Simulation summary

Compound  Space group  Case  Functional  Remark  Result
Ta₃Mn  #123  -  RPA@r2SCAN  -  ΔE_f -0.10 eV atom⁻¹
Ba₄SiP  #123  -  LDA  -  electronic density of states near the Fermi level (within about 0.2 eV) 0.818 states/eV per atom
YGaN2  I-42d  -  HSE12  -  theoretical smallest direct gap 3.965 eV
B₃PAsSb  #156  -0.75% biaxial strain parallel to (0001)  r²SCAN  without LO-TO splitting  highest phonon wavenumber at q = 0 (without LO–TO splitting) 787 cm⁻¹
Fe₃InSn₂  #191  -  GGA-PBEsol  not the ground state; without LO-TO splitting  highest phonon wavenumber at q = 0 (without LO–TO splitting) 271 cm⁻¹
HfZrPtSe₆  #156  -  r2SCAN+D3(BJ)  without LO-TO splitting  highest phonon wavenumber at q = 0 (without LO–TO splitting) 268 cm⁻¹
Hf2Nb3Pt  R-3m  -  GGA-PBEsol  -  ΔE_f -0.35 eV atom⁻¹
Cd₃Hg₂S₄Te  #44  -  LDA  -  minimum optical phonon frequency ω_min at the Γ point (imaginary modes negative) 18.37 cm⁻¹